With HSE06, we obtain for rhombohedral BaGeF6 (barium hexafluorogermanate) in #166 (constrained to the BaSiF6 lattice) a theoretical electronic band gap of 8.74 eV.
With HSE06, we obtain for tetragonal Nb3Au2 in #139 (uniaxial strain ε = +1.5% along [100]) a theoretical electronic band gap of 0.00 eV.
With HSE06, we obtain for cubic Rh2CuGa in #225 a theoretical electronic band gap of 0.00 eV.
Calculations on monoclinic WAlO4 in #12 (+1% equibiaxial strain in (010)) with HSE06 yield a theoretical electronic band gap of 2.32 eV.
Calculations on K2CaIBr3 in Cm (+1% uniaxial strain along [010]) with HSE06 yield a theoretical electronic band gap of 4.64 eV.
Calculations on rhombohedral ScInS3 in #161 (constrained to the ScBiS3 lattice) with r²SCAN yield a theoretical electronic band gap of 1.79 eV.
With HSE06, we obtain for monoclinic InGaAlVAs4 in #6 (uniaxial strain ε = +0.8% along [100]) a theoretical electronic band gap of 1.17 eV.
With r²SCAN, we obtain for tetragonal Ta4Nb4NiPd3 in #107 (6 GPa) a theoretical electronic band gap of 0.00 eV.
With LAK, we obtain for orthorhombic TaAu in #67 a theoretical electronic band gap of 0.00 eV.
Calculations on trigonal CV2 in #164 with MS0 yield a theoretical electronic band gap of 0.00 eV. Experimentally, VC0.5 (alloy, orthorhombic, Pbcn) has a band gap of 0 eV (a metal, no gap).
With r²SCAN, we obtain for tetragonal Hf2GaSb3 in #115 (3 GPa) a theoretical electronic band gap of 0.00 eV.
With HSE06, we obtain for hexagonal MgO (magnesium oxide) in #186 a theoretical electronic band gap of 5.25 eV. When MgO (Fm-3m) is measured, the band gap is 7.8 eV (direct).